Computed values

Calculations on GaMn₆N₂Ni [Fm3̄m] with r2SCAN yield a misfit strain for the best simple symmetry-preserving match to Ni(111) of 11.4 %.